## GdFeO3-type YTiO3
HSE06 hybrid DFT results
calculated bandgap energy: 2.13 eV
experiment: band gap = 1.0 eV (perovskite, Mott insulator)